When the Bi_Mg defect (site 1 of 3) in β-Mg2SiO4 (1 in every 8 substituted) is calculated with LDA, the net spin moment of the cell is 1.001 μB and the largest spin moment on one atom is 0.452 μB.
When the Ru_Ag defect in 3R-AgAlO2 (1 in every 7 substituted) is calculated with PBEsol, the net spin moment of the cell is 3 μB.